## ZnTiVP3O12 in Cc
r2SCAN+U results
m*_DOS (electrons): 11 m0
CB effective density of states at 300 K: 9.8e+20 per cm³
energy separation to the next conduction band of the same spin: 0.00 eV
E_CBM(opposite spin) − E_CBM: 0.06 eV
hole eff. mass: 9.0 m0
density-of-states mass md* for holes: 4.5 m0

## RbGeIO6 in P312
DFT-r2SCAN results
m*_DOS (electrons): 0.68 m0
CB effective density of states at 300 K: 1.4e+19 per cm³
energy offset of the second conduction band from the first: 3.17 eV
hole eff. mass: 18 m0
density-of-states mass md* for holes: 33 m0
effective density of states at the valence band edge at 300 K: 4.8e+21 per cm³

## KBa2AcO4 in P2/m
DFT-r2SCAN results
m*_DOS (electrons): 0.71 m0
CB effective density of states at 300 K: 1.5e+19 per cm³
energy offset of the second conduction band from the first: 1.51 eV
hole eff. mass: 1.2 m0
density-of-states mass md* for holes: 3.0 m0
effective density of states at the valence band edge at 300 K: 1.3e+20 per cm³

## VUF6 in Fm-3m
r2SCAN+U results
m*_DOS (electrons): 20 m0
CB effective density of states at 300 K: 2.2e+21 per cm³
energy separation to the next conduction band of the same spin: 0.00 eV
E_CBM(opposite spin) − E_CBM: 0.77 eV
hole eff. mass: 13 m0
density-of-states mass md* for holes: 14 m0

## HgLiRbTe2 in I-4m2
r2SCAN+rVV10 results
m*_DOS (electrons): 0.15 m0
CB effective density of states at 300 K: 1.4e+18 per cm³
energy offset of the second conduction band from the first: 2.06 eV
hole eff. mass: 0.56 m0
density-of-states mass md* for holes: 1.1 m0
effective density of states at the valence band edge at 300 K: 3e+19 per cm³

## C4H16Cl6N2Ti in Pnnm
r2SCAN+rVV10 results
m*_DOS (electrons): 15 m0
CB effective density of states at 300 K: 1.5e+21 per cm³
energy offset of the second conduction band from the first: 0.00 eV
hole eff. mass: 3.5 m0
density-of-states mass md* for holes: 6.4 m0
effective density of states at the valence band edge at 300 K: 4.1e+20 per cm³

## CeAgPa2O8 in F222
DFT-r2SCAN results
m*_DOS (electrons): 5.5 m0
CB effective density of states at 300 K: 3.2e+20 per cm³
energy separation to the next conduction band of the same spin: 0.55 eV
hole eff. mass: 7.0 m0
density-of-states mass md* for holes: 7.5 m0
effective density of states at the valence band edge at 300 K: 5.2e+20 per cm³

## Se in C2221
r2SCAN+rVV10 results
m*_DOS (electrons): 2.3 m0
CB effective density of states at 300 K: 8.6e+19 per cm³
energy offset of the second conduction band from the first: 0.04 eV
hole eff. mass: 0.99 m0
density-of-states mass md* for holes: 2.2 m0
effective density of states at the valence band edge at 300 K: 8.1e+19 per cm³
lab value: Se (trigonal, P3121): hole mass 1.4 m_e (density-of-states)

## MnPoI6 in P-31m
r2SCAN+U+rVV10 results
m*_DOS (electrons): 5.4 m0
CB effective density of states at 300 K: 3.2e+20 per cm³
energy separation to the next conduction band of the same spin: 0.00 eV
hole eff. mass: 2.0 m0
density-of-states mass md* for holes: 5.4 m0
effective density of states at the valence band edge at 300 K: 3.2e+20 per cm³

## AlAg2AsS4 in P1
DFT-r2SCAN results
m*_DOS (electrons): 1.2 m0
CB effective density of states at 300 K: 3.5e+19 per cm³
energy offset of the second conduction band from the first: 0.49 eV
hole eff. mass: 2.1 m0
density-of-states mass md* for holes: 3.7 m0
effective density of states at the valence band edge at 300 K: 1.8e+20 per cm³

## LaFeO4 in I41/amd
r2SCAN+U results
m*_DOS (electrons): 3.5 m0
CB effective density of states at 300 K: 1.6e+20 per cm³
energy separation to the next conduction band of the same spin: 0.00 eV
E_CBM(opposite spin) − E_CBM: 1.01 eV
hole eff. mass: 1.3 m0
density-of-states mass md* for holes: 1.1 m0

## ordered La2Se2.5S0.5 in Immm
r2SCAN+rVV10 results
m*_DOS (electrons): 1.3 m0
CB effective density of states at 300 K: 3.8e+19 per cm³
energy offset of the second conduction band from the first: 1.93 eV
hole eff. mass: 1.1 m0
density-of-states mass md* for holes: 3.2 m0
effective density of states at the valence band edge at 300 K: 1.4e+20 per cm³